Calculated properties

Formula  Space group  Case  Theory  Remark  Energy of formation [eV]
Zr3NbCu2  P4/mmm  neutral Cu-site vacancy, 24-site supercell, all Δμ = 0 relative to the elemental phases  SOGGA11  doubtful: it includes the strain energy of another functional's geometry  0.98
MgSc2Hf  R-3m  neutral Mg vacancy, 36-atom cell, from the pure elements  r²SCAN  -  1.67
Ba2ScPd4Sn3  P-4m2  neutral Pd-site vacancy (site 3 of 3), 30-site supercell, all Δμ = 0 relative to the elemental phases  r²SCAN  -  1.88
ordered In1.5Ga0.5S2Te  Cm  neutral S interstitial, 30-site supercell, all Δμ = 0 relative to the elemental phases  AM05  doubtful: it includes the strain energy of another functional's geometry  -0.09
Al2AsSb  Pmm2  neutral Al-on-As antisite (site 2 of 2), 48-atom cell, from the pure elements  r2SCAN+SOC  doubtful: it includes the strain energy of another functional's geometry  3.62
Cd3Hg3S5Se  P1  neutral Cd-site vacancy (site 3 of 3), 36-site supercell, all Δμ = 0 relative to the elemental phases  GGA-PBEsol  -  3.47
SnGe14C  P3m1  neutral Ge-site vacancy (site 13 of 14), 48-site supercell, all Δμ = 0 relative to the elemental phases  r2SCAN+SOC  doubtful: it includes the strain energy of another functional's geometry  1.26
Hf4NbN4  I4/m  neutral Hf-on-Nb antisite defect, 36-site supercell, all Δμ = 0 relative to the elemental phases  GGA-PBEsol  -  -0.44
BeCdHg6Se8  P-42m  neutral H interstitial defect, 32-site supercell, all Δμ = 0 relative to the elemental phases  GGA-PBEsol  -  0.95
BeZnS2  Pna21  neutral Zn-site vacancy, 32-site supercell, all Δμ = 0 relative to the elemental phases  PET-OMat-S+D3(BJ) (machine-learned potential)  -  4.35
SrTeO4  I41/a  neutral H interstitial defect, 24-site supercell, all Δμ = 0 relative to the elemental phases  r²SCAN  -  0.36
NpAl2  Fd-3m  neutral N interstitial defect, 24-atom supercell, Np-rich conditions  r²SCAN  doubtful: it includes the strain energy of another functional's geometry  -0.20